Computed values

We ran GGA-PBEsol on orthorhombic SrMg₆La₅ (space group Immm) (remark: without LO-TO splitting) and found that its highest zone-center phonon is 201 cm⁻¹.
When monoclinic Al₇P₅As₂ (space group Cm) is calculated with GGA-PBEsol, the calculated widest gap near the Fermi level is 1.308 eV and the calculated gap between filled and empty levels is 1.308 eV.
We ran optB88-vdW on the neutral point defect V_I in monoclinic HPbOI (space group C2/m) (32-atom cell, μi = μi(pure element)) (remark: doubtful: it includes the strain energy of another functional's geometry) and found that its formation energy is 3.27 eV.
When Sn substituting for Cu in CaCuO2 (space group P4/mmm) (25% Sn) is calculated with GGA-PBEsol, the density of states within about 0.4 eV of the Fermi level is 0.209 states/eV per atom.
When tetragonal Ti₅Rh₄Pd (space group P4/mmm) is calculated with HSE (remark: doubtful: it includes the strain energy of another functional's geometry), the formation energy is -0.84 eV per atom.
When tetragonal CaRhPtGa₂ (space group P4/nmm) is calculated with GGA-PBEsol, the shear modulus (Hill average) is 28.93 GPa, the Young's modulus (Hill average) is 80.19 GPa, the elastic constant C11 is 150.1 GPa, the elastic constant C12 is 87.38 GPa, the elastic constant C13 is 107.0 GPa and the elastic constant C33 is 159.2 GPa.
We ran r2SCAN+D3(BJ) on the (100) orthorhombic ZnP₂ surface (space group Pna2₁) (film thickness 9.2 Å) and found that its surface energy is 0.79 J/m².
When the point defect Ga_Sn (site 3 of 4) in trigonal TaSn₄S₇Se₃ (space group P3m1) (1 of 12 replaced) is calculated with rVV10, the substitution energy is 0.21 eV.
We ran r²SCAN on KIrS2 (space group R-3m) and found that its calculated band gap is 1.51 eV.
We ran HSE06+D3 on MgMoO4 (space group C2/c) and found that its mean spacing of the layers is 6.204 Å.
When Zn5In2Te6Se2 (space group Cm) is calculated with HSE, the density is 5.482 g/cm³, the mean distance to the nearest neighbour is 2.583 Å, the lattice constant a is 14.80 Å, the lattice constant b is 8.559 Å, the lattice constant c is 8.603 Å and the β of the conventional cell is 124.7 °.
We ran PET-OMat-S (machine-learned potential) on the (001) orthorhombic Nb₃CN₂ surface (space group Immm) (film thickness 4.7 Å) and found that its surface energy is 1.71 J/m².
When the (110) surface of ZnO (space group I4/m) (11.6 Å film) is calculated with SevenNet-0 (machine-learned potential), the surface energy is 0.42 J/m².
When NbRu2Fe (space group P4/mmm) is calculated with GGA-PBEsol, the density of states within about 0.2 eV of the Fermi level is 0.762 states/eV per atom, the mean Fermi velocity is 3.203 10⁵ m/s, the spin polarisation near the Fermi level is -44.50 %, the shear modulus (Hill average) is 94.23 GPa, the Young's modulus (Hill average) is 250.4 GPa and the elastic constant C11 is 353.5 GPa.
We ran PET-OMAD-S (machine-learned potential) on the point defect Hf_Sc in triclinic Y₅Sc₄In₄ (space group P1̄) (1 of 8 replaced) and found that its substitution energy is 0.44 eV.
When the point defect Zn_Mg in tetragonal MgHfN₂ (space group I4₁/amd) (1 of 8 replaced) is calculated with vdW-DF2 (remark: doubtful: it includes the strain energy of another functional's geometry), the substitution energy is 2.27 eV.